DFT results

Hf3Zr6N (space group Cmc21), (110) surface, 8.3 Å film by r2SCAN+SOC -> electron work function 3.59 eV
InCoF$_{6}$ (space group R-3), Pb atom occupying an In lattice site (Pb$_{In}$), 1 out of 4 by r2SCAN -> lattice constant a 5.105 angstrom, c 14.07 angstrom, ⟨d⟩ from the doped site to its 6 NNs 2.089 angstrom, ΔV$_{atom}$/V$_{atom}$ 1.298 %
Au$_{4}$InGa$_{2}$, (10-11) slab, thickness t ≈ 11 Å (ordered-cell indices), Al substitution at the outermost Ga sites by PBEsol -> DOS near E$_{F}$ (about ±0.2 eV) 0.318 states/eV per atom
(010)-oriented TiRu$_{3}$Al$_{2}$ surface (space group Cmmm), slab thickness = 6.3 Å by PBEsol -> surface energy per unit area 2.45 J/m^2
ZrPt$_{2}$Se$_{4}$Te$_{2}$ (space group P3m1), neutral Se-on-Te antisite (Se$_{Te}$) (next to 3 Pt), cell size N$_{atoms}$ = 36 by rVV10 -> DOS near E$_{F}$ (about ±0.4 eV) 0.288 states/eV per atom
MgCd$_{2}$S$_{2}$Se (space group Imm2), As atom occupying a Se lattice site (As$_{Se}$), 1 out of 5 by PBEsol -> total spin moment per cell 1 Bohr magnetons, max. atomic spin moment m$_{s}$ 0.307 Bohr magnetons
Cr2B (space group I4/mcm), Br substituting for B, 1 in 8 by HSE06 -> substitutional energy 6.77 eV
NbNi2 (space group I4/mmm) by r2SCAN -> volume 13.0 A^3/atom